Formula, Space group, Method, Result
V6O11F, No. 1, r2SCAN+U, effective mass of electrons 2.30 m0
Li3MnAl2O6, No. 2, r2SCAN+U, shortest Al–O distance 1.77 angstrom; shortest Mn–O distance 1.87 angstrom; shortest Li–O distance 1.97 angstrom
Ca3Ag4Zn2, No. 12, DFT (r2SCAN), absorptive part of the interband relative permittivity at 3 eV 3.3; absorptive part of the interband relative permittivity at 5 eV 3.8
Sn7F16, C2/c, r2SCAN+rVV10, cell volume per atom 16 Å³/atom
Ba2AuSe, Cmcm, r2SCAN+rVV10, reflectance dip wavelength 650 nm; reflectivity at the bottom of the spectral dip 14 %
Sc2ZrGaN, No. 123, DFT (r2SCAN), Sc 3d partial density of states at the Fermi level per eV per Sc atom 0.63; Zr 4d partial density of states at the Fermi level per eV per Zr atom 0.84; Ga 4s partial density of states at the Fermi level per eV per Ga atom 0.001; Ga 4p partial density of states at the Fermi level per eV per Ga atom 0.025; N 2p partial density of states at the Fermi level per eV per N atom 0.041
Sr4Bi2O, No. 11, r2SCAN+rVV10, effective mass of electrons 0.13 m0
Sr3ScV2O9, No. 164, hybrid DFT (HSE06), calculated smallest direct gap 1.29 eV
Cs2AgHgF6, No. 139, DFT (r2SCAN), per-atom electron population of the occupied F(2p) states 5.7; centre of gravity of the occupied F 2p states with respect to the top of the valence band -3.10 eV
LaPdAgSi2, No. 119, DFT (r2SCAN), Re(ε) at 633 nm 0.06; ε″(633 nm) 13
CaMgPtSn, Amm2, DFT (r2SCAN), incompressibility 67 GPa
K2WO2(P2O7), No. 15, r2SCAN shifted to the HSE06 gap, index of refraction at 589 nm for light polarized 20° from the c-axis 1.67; index of refraction along b at a wavelength of 589 nm 1.69; refractive index at 589 nm in a direction 11° from the a axis 1.70